Simulation summary

LDA gives MnRhCoZn [F-43m] (remark: doubtful: it includes the strain energy of another functional's geometry) a formation energy of -0.06 eV/atom.

rVV10 gives FeNb2Te3S3 [Cm, no. 8] a formation energy of -0.57 eV/atom.

GGA-PBEsol predicts that Co3PtAl4 [Im-3m] has a formation energy of -0.67 eV/atom.

PET-MAD-S 1.6 (machine-learned potential) gives intermetallic Pt10CuAg [Cm, no. 8] (remark: doubtful) a formation energy of -0.02 eV/atom.

GGA-PBEsol gives intermetallic Rh2Al5 [P63/mmc, no. 194] a formation energy of -0.75 eV/atom.

LDA predicts that Ag2CdGeSTe3 [Ama2, no. 40] (remark: doubtful: it includes the strain energy of another functional's geometry) has a formation energy of -0.11 eV/atom.

MACE-MPA-0 (machine-learned potential) gives vanadium cobalt nickel silicide (V3CoNi2Si3) [P3m1, no. 156] a formation energy of -0.10 eV/atom.

mBEEF predicts that Mg2Ge2SbAs3 [C2] (remark: doubtful: it includes the strain energy of another functional's geometry) has a formation energy of -0.29 eV/atom.

GGA-PBEsol predicts that intermetallic La4Ga2Al [R-3m, no. 166] has a formation energy of -0.37 eV/atom.

MS1 predicts that lanthanum gold sulfide (LaAuS2) [Pmma, no. 51] (remark: doubtful: it includes the strain energy of another functional's geometry) has a formation energy of -1.39 eV/atom.

GGA-PBEsol gives intermetallic RhCoCu2Al6 [P3m1, no. 156] a formation energy of -0.45 eV/atom.

MACE-MPA-0 (machine-learned potential) predicts that GdBiSO2 [Cm, no. 8] has a formation energy of -1.93 eV/atom.